compound & symmetry & system & method & remark & result \\
\hline
one Ir atom on free-standing pristine monolayer 1H-WSe2, at 2% biaxial tension & - & - & HSE06+rVV10 on r²SCAN+rVV10 geometries & the same calculation in r2SCAN+rVV10 missed its lab check & binding strength at the deepest site, measured from the isolated atom (positive if bound) 3.80 eV \\
InGaZnO$_4$ & P2/m, no. 10 & fluorine–fluorine defect pair (F$_{O}$–F$_{i}$), Ga and Zn ordered in rows, charge +1, spin 1/2, on the O site with 2 Ga and 2 Zn at a mean 1.99 Å, about C1 symmetry, nucleus: Ga with 5 O at 1.89 to 2.09 Å, 3.5 Å from the atom with the most spin & r²SCAN on HSE06 geometries & the sign means little, as η is near 1 & ⁶⁹Ga quadrupole coupling constant 6.57 MHz \\
isolated neutral C–Ag diatomic system & - & lowest electronic state found, head-on collision, vs. center-of-mass energy & scalar-relativistic ωB97M-V & not checked against measurements & internuclear separation at closest approach for E = 1000 eV 0.4129 Å; internuclear separation at closest approach for E = 3000 eV 0.2656 Å \\
the gas-phase dissociative ionization e⁻ + IrCl3 → IrCl2 + Cl⁺ + 2 e⁻ & - & - & r²SCAN-D4//ωB97X-D3(BJ) & not checked against measurements & 0 K thermochemical threshold energy 15.76 eV \\
bare (10$\bar{1}$0) face of GaN & - & Br atom (bonded to Ga of the surface) of reacted HBr (split into Br (on Ga) and H (on N)), adsorbed at a surface density of 1.01 × 10¹⁴ per cm² & r²SCAN+rVV10 & other products may be lower & adsorbate–substrate bond distance d(Br–Ga) 2.32 Å; height h above the top non-H atom of the adsorbate-free slab 2.3 Å \\
the gas-phase dissociative electron attachment e⁻ + BCl2 → BCl + Cl⁻ & - & - & r²SCAN-D4//ωB97X-D3(BJ) & not checked against measurements & 0 K thermochemical threshold energy 0.33 eV \\
Be-doped wurtzite ZnO with Be on 25% of cation sites & - & (0001) film, +3% biaxial strain, one Zn$_{36}$Be$_{12}$O$_{48}$ SQS & r²SCAN+rVV10 & - & mean Zn charge state from Bader partitioning, positive for electron loss 1.29 e; mean Be charge state from Bader partitioning, positive for electron loss 1.77 e; mean O charge state from Bader partitioning, positive for electron loss -1.41 e \\
a single Cu adatom at a B step (with a triangular microfacet) of Al(111) & - & - & transition-state theory on RPBE with r²SCAN+rVV10's prefactor & the same calculation in r2SCAN+rVV10 missed its lab check on barriers; the prefactor is assumed, and may be tenfold off; only a scale, as the barrier is under 3 kT & exchange rate per path for step descent at 25 °C 8.9e+11 s⁻¹; exchange rate per path for step descent at 100 °C 1.1e+12 s⁻¹; exchange rate per path for step descent at 250 °C 1.4e+12 s⁻¹; exchange rate per path for step descent at 400 °C 1.7e+12 s⁻¹ \\